Simulation summary

With PBEsol, we obtain for the (110) surface plane of InAg₂Zr [Fm-3m, No. 225] (9.5 Å slab) a DOS near EF (about ±0.2 eV) of 0.671 states/eV per atom. With HSE06, we obtain for neutral Oᵢ in NbKRb₂O₄ [I-42m, No. 121] (32-atom cell, chemical potentials of the pure elements) (remark: doubtful: it includes the strain energy of another functional's geometry) a defect formation energy of 0.36 eV. With HSE06, we obtain for Cl_Te (site 2 of 4) in WSTe [Cm, No. 8] (25% Cl doping) a calculated HOMO-LUMO energy gap ΔEHL of 0.000 eV. With r²SCAN, we obtain for As substituting for P (site 2 of 3) in InAl4N2P3 [R3m] (16.7% As) (remark: doubtful: the k-mesh, or the interpolation on it, may be too coarse) a ⟨dNN⟩ (dopant site, 4-fold coordination) of 2.373 Å.